Calculated properties

compound, space group, system, method, remark, result
boron-doped wurtzite GaN (4.17% of cation sites), -, "(0001) film, +3% biaxial strain, one Ga46B2N48 SQS", DFT (r2SCAN), not checked against measurements, lattice constant a 3.252 Å; c-axis length 5.072 Å
amorphous oxide with a metal composition of In:Ga:Zn = 3:1:2, -, "In atom (bonded to 5 O; 3.56 Å from the defect) at interstitial H (charge -1; as H on metal; nearest metals Zn at 1.6 Å, Zn at 1.7 Å, Ga at 3.1 Å, In at 3.3 Å and In at 3.3 Å)", HSE06 on r²SCAN geometries, "such values missed their lab check, which had only other elements; a learned potential made the glass; usually not the lowest form at this charge", QCC C_Q for In-115 -199 MHz
"surface reaction SiF3I_ads → SiF2I_ads + F_ads on CoSi(100), Co/Si termination", -, -, r²SCAN+rVV10//rev-vdW-DF2, not checked against measurements; the slab's lower magnetic state isn't used, "reaction energy relative to isolated adsorbed species, without coadsorbate interactions -0.96 eV"
gas-phase encounter complex of HfCl4 and Si(OH)(OSiH3)3 leading to Hf(OH)Cl3 and SiCl(OSiH3)3, -, singlet; second reactant: a molecular model of a lone silanol; surface modeled: silica, PW6B95-D3(BJ)//ωB97X-D3(BJ), not checked against measurements, 298 K enthalpy referenced to the isolated reactants -93.6 kJ mol⁻¹
gas-phase dissociation Te(tBu) → Te + tBu, -, -, PBE0-D3(BJ)//ωB97X-D3(BJ), not checked against measurements, bond dissociation energy (BDE) at 0 K 1.95 eV
conversion of adsorbed CH3C(CH2)C(CH2)CH2 and adsorbed oxygen into adsorbed CH3C(CH)C(CH2)CH2 and adsorbed OH on Ru(10-15), -, -, harmonic transition-state theory on r²SCAN+rVV10//rev-vdW-DF2, the same calculation in rev-vdW-DF2 missed its lab check on barriers, "log10 of the forward rate constant in s⁻¹ at 200 °C, per site at unit coverages -6.0; log10 of the forward rate constant in s⁻¹ at 300 °C, per site at unit coverages -2.7; log10 of the forward rate constant in s⁻¹ at 400 °C, per site at unit coverages -0.3; log₁₀(k_−1/s⁻¹), reverse step, per site with θ = 1 for each reacting adsorbate, T = 300 °C -0.8"
"vacancy-compensated Gd-doped Pca2₁ Hf0.5Zr0.5O2, Gd on 6.25% of cation sites and vacancies on 1.56% of O sites", -, "(111) film, -3% biaxial strain, one Hf15Zr15Gd2O63 SQS", DFT (LDA), not checked against measurements, "ε_r^S (static, mean) 24.1; low-frequency dielectric constant along the growth direction at constant strain 24.0; ⟨ε_∞⟩ 5.28; ε_a at fixed strain (static, long axis) 19.5; clamped static relative permittivity along b 23.9; clamped static relative permittivity along the polar axis c 28.8"
"SiHCl3_ad → SiCl3_ad + H_ad on PtSi (011) (Si-terminated, axes b < a < c)", -, -, r²SCAN+rVV10//rev-vdW-DF2, the same calculation in rev-vdW-DF2 missed its lab check, E_a from the adsorbed reactant 0.29 eV; energy of the activated complex relative to the reactant in the gas phase -0.12 eV
"substrate-free Hf0.5Zr0.5O2 film 4 cation layers thick, cut parallel to the (111) plane of the monoclinic P21/c crystal", -, "alternating Hf/Zr atomic layers, clean surfaces", r²SCAN on r²SCAN+rVV10 geometries, not checked against measurements, surface energy σ (mean of both faces) 1.4 J/m²; total energy relative to the bulk m-phase (P21/c) 540.0 meV per cation; absolute difference in E_vac between the top and bottom surfaces 0.01 eV
magnesium (Mg), No. 194, slip by 1/3[-12-10] on the (10-10) plane, DFT (r2SCAN), -, magnitude of the slip vector 3.180 Å
clean p(2×2)-reconstructed Si0.5Ge0.5(100) surface with asymmetric dimers, -, "GeH4 adsorbed, 1.22 nm² periodic slab model", r²SCAN+rVV10, one random arrangement of the alloy, closest approach of the molecule's H to any surface Si atom 1.77 Å; maximum Ge-H bond elongation upon adsorption 7 %
Ge-H bond cleavage in GeH(SiH3)2-H (SiGe cluster model) by aqueous OH⁻, -, "microsolvated by 3 additional H2O, c(etchant) = 1 mol/L, direct path without an adduct", PBE0-D3(BJ)/SMD//B3LYP-D4, this method missed its lab check; ωB97M-V's barriers for Ge and SiGe are far above those from measured etch rates, "overall free-energy barrier ΔG‡ (25 °C, largest climb from the reactants or any earlier minimum) 119.6 kJ mol⁻¹; log10 of the reaction rate per bond in 1/s from the Eyring equation at 25 °C with 1 M etchant -8.2"
WSi2, I4/mmm, "slip by [100] on (011), between atomic planes 0.96 Å apart, under 3% compressive strain along the plane's normal, counting the work against that constant stress", PBEsol on r²SCAN geometries, not checked against measurements, unstable SFE with out-of-plane relaxation only 2706 mJ/m²
(10-10) 180° domain wall in wurtzite MgSe, -, zigzag IDB*, LDA on r²SCAN+rVV10 geometries, not checked against measurements, "E_DW 81 mJ/m²; ΔE‡ for a one-step displacement of the whole domain wall, per wall area 172.5 mJ/m²"
clean CoSi2(111) surface with Si–Co–Si trilayer termination, -, "N atom (bonded to 2 H and C, and to Si of the surface) of intact adsorbed tBuNH2, θ = 0.91 nm⁻²", r²SCAN ΔSCF on r²SCAN+rVV10 geometries, "its lab check passed, but had no case like this", "N 1s BE (vs. E_F, one-point calibration to experiment) 400.24 eV"
"orthorhombic Hf0.5Zr0.5O2 (Pbcn, nonpolar) doped with 6.25 cation% Ga and 3.12 anion% F", -, "σ = 0, single SQS configuration, Hf15Zr15Ga2O62F2", HSE06 on r²SCAN+rVV10 geometries, not checked against measurements, "ΔE_HOMO relative to the polar Pca2_1 phase, aligned at the anions -0.31 eV; E_CBM − E_CBM(polar Pca21 phase), aligned at the anions 0.08 eV"
organosilicate glass (SiCOH) with two methyl groups to three Si (modelled as Si27C18O45H54), -, "one H2O molecule, at one cell's bottleneck, centred 2 Å from the nearest atom of the undisturbed glass, closest contact H to H 2.08 Å, at the transition state", r²SCAN+rVV10, the glass is a bond-switching model; a lower path may be missing, harmonic vibrational frequency of the guest's highest mode with the glass atoms frozen 3840 cm-1; 2nd highest guest harmonic frequency in the frozen-host approximation 3740 cm-1; 3rd highest harmonic vibrational wavenumber of the guest in the rigid glass 1600 cm-1; harmonic vibrational frequency of the guest's 4th highest mode with the glass atoms frozen 320 cm-1; harmonic vibrational frequency of the guest's 5th highest mode with the glass atoms frozen 300 cm-1; harmonic vibrational frequency of the guest's 6th highest mode with the glass atoms frozen 200 cm-1
unsupported 2-cation-layer ZrO2 (110) slab cleaved from the centrosymmetric orthorhombic Pbcn phase, -, "clean slab with symmetry constraints, indexed to a 5.0 × 5.6 × 5.2 Å bulk cell", LDA on r²SCAN+rVV10 geometries, not checked against measurements; the Pbcn crystal isn't quite a minimum; keeps its phase only while its symmetry is held, surface energy σ (mean of both faces) 1.5 J/m²; total energy relative to the bulk m-phase (P21/c) 1088.5 meV per cation; absolute difference in E_vac between the top and bottom surfaces 0.00 eV
"atomic H adsorbed on bare cubic TaN(100), distorted", -, θ = 0.65 nm⁻², rev-vdW-DF2, "the same calculation in r2SCAN+rVV10 missed its lab check; distant slab atoms move, so it may depend on the cell's size; the thin slab distorts; the surface is metastable, as it has a lower form", E_ad (negative values indicate attraction to the surface) -2.89 eV; adsorption energy relative to ½ H2 -0.45 eV
dissociation step *CHC(O)CHC → *CCHCO + *CH on the (110) facet of Mo, -, -, r²SCAN+rVV10//rev-vdW-DF2, not checked against measurements, "reaction energy relative to isolated adsorbed species, without coadsorbate interactions -0.64 eV"
amorphous In-Ga oxide (In:Ga = 1:2), -, "O atom (bonded to 2 In and 2 Ga; 3.09 Å from the defect) at an O vacancy holding one H (charge -1; as H on metal; the missing O was bonded to 2 In and 1 Ga; nearest metals Ga at 1.5 Å, In at 2.0 Å, In at 2.4 Å, Ga at 3.0 Å and Ga at 3.4 Å)", DFT (r2SCAN), "not checked against measurements; a learned potential made the glass; metals trap two of the electrons, and in HSE06 such forms are almost never as stable as charge +1; without the cell's charged background, about 0.2 eV higher per unit of positive charge; with the core hole its sign may differ", initial-state oxygen 1s core-electron binding energy minus its mean value in the film without defects 0.36 eV; initial-state O 1s core-level binding energy shift relative to the same atom in the defect-free structure -0.12 eV
reduced-density amorphous InGaZnO4 (ρ = 5.53 g cm⁻³), -, "Ga atom (neighbours O at 1.80, 1.81 and 1.85 Å; nearest metal In at 3.01 Å; 1.34 Å from the defect) at an O vacancy (charge +1; the missing O was bonded to 2 In and 1 Ga; nearest metals Ga at 1.3 Å, In at 1.9 Å, In at 2.7 Å, Ga at 3.3 Å and Zn at 3.6 Å)", DFT (r2SCAN), not checked against measurements; a learned potential made the glass; this method's Ga and In couplings were 30 to 70% too small in two measured radicals; the isotropic part lacks core polarization; this form is never the stable one in HSE06, ⁶⁹Ga isotropic hyperfine coupling constant 838 MHz; gallium-69 principal hyperfine value of least magnitude 785 MHz; principal ⁶⁹Ga hyperfine coupling constant of intermediate magnitude 789 MHz; principal value of A(⁶⁹Ga) with the largest magnitude 941 MHz
HfF4 on amorphous Al2O3 with 7.2 OH/nm², -, "molecular adsorption, coverage 0.90 nm⁻²", ωB97M-V//r²SCAN+rVV10, "not checked against measurements; one small patch, and a learned potential made the glass; the surface is metastable, as it has a lower form; a bond of the surface opens", E_ad (negative values indicate attraction to the surface) -2.98 eV
(2×2) phase of fcc-site O on Ir(111) at 1/4 ML coverage, -, "Cl atom (in Cl3Si; bonded to Si, and to Ir of the surface) of reacted SiCl4 (split into Cl3Si (on Ir and O) and Cl (on Ir)), θ = 0.98 nm⁻²", r²SCAN on r²SCAN+rVV10 geometries, other products may be lower, "atoms-in-molecules (AIM) charge on Cl in the ground state -0.63 e; final-state partial charge on Cl from Bader analysis, including the charge of the core hole -0.06 e; extra electrons in the adsorbate's Bader volumes with the core hole relative to the ground state (overestimate of charge transfer) 0.47"